Calculated properties

## trigonal V$_2$W$_7$ (#164), Re atom occupying a W lattice site (next to 1 V and 7 W), 1/28 substitution
DFT-r2SCAN results
DOS near E$_F$ (about ±0.4 eV): 0.406 states/eV per atom

## hexagonal Laves phase MgIr$_2$, neutral antisite Mg on the Ir sublattice (6-fold site), 36-atom supercell, Ir-rich conditions
DFT-HSE06 results
remark: doubtful: it includes the strain energy of another functional's geometry
energy of formation: 1.1 eV

## tetragonal V$_3$Cu$_2$ (#139), (001)-oriented surface, film thickness 6.9 Å
DFT-HSE06 results
remark: doubtful: it includes the strain energy of another functional's geometry
surface energy σ: 2.1 J/m2

## rhombohedral BaHfP$_2$ (#166), (11-20)-oriented surface, film thickness 5.8 Å
DFT-r2SCAN results
DOS near E$_F$ (about ±0.2 eV): 0.408 states/eV per atom

## tetragonal Ta$_3$Si$_2$ (#127), neutral O in an interstitial position, 30-atom supercell, Si-rich conditions
DFT-r2SCAN results
energy of formation: -1.5 eV

## hexagonal Y$_3$CuAl$_5$ (#189), (10-10)-oriented surface, film thickness 12.0 Å
DFT-HSE06 results
remark: doubtful: it includes the strain energy of another functional's geometry
surface energy σ: 1.4 J/m2

## tetragonal TiCoGe$_2$ (#129), (100)-oriented surface, film thickness 7.4 Å
DFT-HSE06 results
DOS near E$_F$ (about ±0.2 eV): 0.370 states/eV per atom

## orthorhombic Nb$_3$CAs (#63)
mBEEF results
remark: doubtful: it includes the strain energy of another functional's geometry
heat of formation: -0.6 eV per atom

## rhombohedral Fr$_3$K$_2$AgSb$_2$ (#166), neutral K-site vacancy, 32 atoms/cell
PBE0 results
total spin moment per cell: 1 Bohr magnetons
largest atomic spin magnetic moment: 0.154 Bohr magnetons

## Mg3Cd3S4Te2 (P3m1), I substituting for Te (next to 1 Cd and 3 Mg), 1 in 8
DFT (LDA) results
remark: doubtful: it includes the strain energy of another functional's geometry
energy of substitution: 0.0 eV

## La2Ni2Zn (Immm), neutral Zn vacancy, 30-atom cell, from the pure elements
SevenNet-0 (machine-learned potential) results
energy of formation: 1.0 eV

## tetragonal NbPd$_4$ (#87)
vdW-DF3-opt2 results
DOS near E$_F$ (about ±0.2 eV): 0.775 states/eV per atom

## tetragonal MgLa$_2$Y (#99), (110)-oriented surface, film thickness 7.8 Å
DFT-r2SCAN results
mean nearest-neighbour distance: 3.310 Å
z$_{max}$ − z$_{min}$ of the slab's atomic positions: 5.171 Å
separation of the closest pair of atoms: 3.186 Å

## tetragonal BaAg$_2$CuF$_8$ (#82), neutral Cu self-interstitial, 24 atoms/cell
r2SCAN+rVV10 results
DOS near E$_F$ (about ±0.4 eV): 0.235 states/eV per atom
spin polarization near the Fermi level: -15.18 %
total spin moment per cell: 3.012 Bohr magnetons
largest atomic spin magnetic moment: 0.810 Bohr magnetons

## Ta3Nb3Pt2 (R32)
DFT-PBEsol results
cell volume per atom: 17 Å3/atom

## rhombohedral Y$_2$PTe (#166)
DFT (LDA) results
DOS near E$_F$ (about ±0.2 eV): 0.381 states/eV per atom
mean Fermi velocity ⟨v$_F$⟩: 5.814 10⁵ m/s

## triclinic Ba$_3$Pt$_4$Zn$_7$ (#2), neutral antisite Zn on the Pt sublattice (7-fold site), 28-atom supercell, elemental reference states
DFT-r2SCAN results
energy of formation: 1.7 eV

## tetragonal Y$_5$Ru$_4$Ni (#123), (110)-oriented surface, film thickness 7.1 Å
HISS results
WF: 3.7 eV

## trigonal Mg$_2$SiO$_4$ (#164), Ta atom occupying a Mg lattice site (site 1 of 2), 1/8 substitution
LAK results
total spin moment per cell: 3 Bohr magnetons
largest atomic spin magnetic moment: 1.994 Bohr magnetons

## tetragonal HfIrAl$_5$ (#123), Ti atom occupying a Hf lattice site, 1/4 substitution
r2SCAN+SOC results
DOS near E$_F$ (about ±0.4 eV): 0.330 states/eV per atom

## hexagonal Hf$_2$N$_2$Se (#194)
DFT-PBEsol results
elastic modulus C$_{13}$: 99.67 GPa
elastic modulus C$_{33}$: 267.7 GPa
elastic modulus C$_{44}$: 84.40 GPa
ν (Hill average): 0.302
polycrystalline longitudinal sound velocity: 5.089 km/s
transverse elastic wave velocity in the polycrystal: 2.710 km/s

## Fe2Co (I4/mmm), (110) surface, 5.9 Å film
DFT-PBEsol results
surface energy σ: 2.8 J/m2

## HfTa$_2$Nb$_2$, (0001) surface slab, thickness t ≈ 10 Å (ordered-cell indices), Ti substitution at the outermost Ta sites
rev-vdW-DF2 results
DOS near E$_F$ (about ±0.2 eV): 1.727 states/eV per atom
spin polarization near the Fermi level: 3.49 %
largest atomic spin magnetic moment: 0.458 Bohr magnetons

## M-GdTaO$_4$, P atom occupying an O lattice site (3-fold site), 1/16 substitution
DFT-r2SCAN results
remark: doubtful: it includes the strain energy of another functional's geometry
energy of substitution: 7.6 eV